{"formula": "Ga1 Ir1 Sr1 Zn1", "sg": "R3m, rhombohedral", "xc": "r2SCAN meta-GGA", "CIE 1976 lightness": 78, "CIE 1976 a* coordinate": 1, "CIE 1976 b* coordinate": 2, "CIE 1976 a,b chroma": 2}
{"formula": "cubic perovskite PZO", "xc": "GW (G0W0 from r2SCAN)", "calculated bandgap [eV]": 3.60}